DFT results

## bare TiN(100) surface, C atom (bonded to 3 H and S) of intact adsorbed MeSO3H, adsorbed at an areal density of 0.86/nm²
PBEsol ΔSCF on r²SCAN+rVV10 geometries results
remark: not checked against measurements; at best metastable, as a reacted form is lower
core-level C 1s binding-energy shift (relative to C bonded to 3 H and S in gaseous MeSO3H, after adding the adsorbate-free surface's work function): -1.93 eV

## bare Rh(111), C atom (bonded to 3 H and Si; C-Si 1.86 Å; one of 5 alike) of intact adsorbed SiMe3(NHSiMe3), coverage 1.01 per nm²
r²SCAN ΔSCF on r²SCAN+rVV10 geometries results
remark: not checked against measurements; at best metastable, as a reacted form is lower
core-level C 1s binding-energy shift (relative to C bonded to 3 H and Si in gaseous SiMe3(NHSiMe3), after adding the adsorbate-free surface's work function): -0.77 eV
initial-state part of the C 1s shift (relative to C bonded to 3 H and Si in gaseous SiMe3(NHSiMe3), after adding the adsorbate-free surface's work function): 0.87 eV
final-state (screening) part of the C 1s shift (relative to C bonded to 3 H and Si in gaseous SiMe3(NHSiMe3), after adding the adsorbate-free surface's work function): -1.64 eV

## bare Mo(110), C atom (in CO; bonded to O, and to 3 Mo of the surface) of reacted COS (split into CO (on Mo) and S (on Mo)), coverage 0.89 per nm²
PBEsol ΔSCF on r²SCAN+rVV10 geometries results
remark: not checked against measurements; other products may be lower
C 1s core-electron binding energy shift (ΔCEBE) from the C with bonded neighbours O and S in COS vapour, once the pre-adsorption work function is added to the surface value: -5.57 eV

## Ir(111)-(2×2) with 0.25 ML of O in fcc sites, C atom (bonded to H, C and N, and to Ir of the surface) of intact adsorbed pyrrole, adsorbed at an areal density of 0.98/nm²
RPBE ΔSCF on r²SCAN+rVV10 geometries results
remark: not checked against measurements; a bond of the surface opens
core-level C 1s binding-energy shift (relative to C bonded to H, N and C in gaseous pyrrole, after adding the adsorbate-free surface's work function): -0.09 eV

## Ru(0001) with a quarter monolayer of atomic oxygen adsorbed at hcp hollows in a (2×2) arrangement, C atom (bonded to 3 H and C; one of 2 alike) of intact adsorbed AlMe2(OiPr), adsorbed at an areal density of 0.99/nm²
RPBE ΔSCF on r²SCAN+rVV10 geometries results
remark: not checked against measurements
core-level C 1s binding-energy shift (relative to C bonded to 3 H and C in gaseous AlMe2(OiPr), after adding the adsorbate-free surface's work function): -1.02 eV

## sapphire (Al2O3), hydrogen–carbon defect pair (H_i–C_Al), charge +2, atom: C with 3 O at 1.29 Å, part of the defect
PBEsol ΔSCF on r²SCAN geometries results
remark: such values missed their lab check; less sure, as charge may have moved towards the hole
C 1s core-level binding energy shift relative to substitutional C on the Al site in charge state +1: 0.37 eV

## bare NiSi (010) substrate (Pnma axes, b < a, c), C atom (bonded to 3 H and O) of intact adsorbed SiMe3(OMe), adsorbed at an areal density of 0.89/nm²
RPBE ΔSCF on r²SCAN+rVV10 geometries results
remark: not checked against measurements; the thin slab distorts; the surface is metastable, as it has a lower form
core-level C 1s binding-energy shift (relative to C bonded to 3 H and O in gaseous SiMe3(OMe), after adding the adsorbate-free surface's work function): -0.72 eV

## dried a-SiO2 with strained, exposed Si atoms and 1.4 free OH groups per nm², C atom (bonded to 2 O and C) of intact adsorbed acetic acid, adsorbed at an areal density of 0.69/nm²
r²SCAN ΔSCF on r²SCAN+rVV10 geometries results
remark: not checked against measurements; one small patch, and a learned potential made the glass; the surface is metastable, as it has a lower form; at best metastable, as a reacted form is lower; less sure, as electrons probably drifted into a level that the hole pulls down
C 1s core-electron binding energy shift (ΔCEBE) relative to C bound to 2 O and C in an isolated AcOH molecule: 0.98 eV
C 1s BE shift due to final-state effects (ref. C bound to 2 O and C in AcOH vapour): -1.50 eV